Computed values

Calculations on tetragonal TiW₂Ir₉ (space group P4/mmm, tetragonal) with r2SCAN yield an unscreened Drude plasma energy of 5.14 eV, a minimum unscreened plasma energy over polarizations of 4.69 eV, a solar absorptivity of the opaque material of 37 %, a daylight transmittance of a 10 nm film of 8 %, a bandwidth of hyperbolic dispersion of 0.00 eV and an average imaginary part of the interband relative permittivity (800–2500 nm) of 36.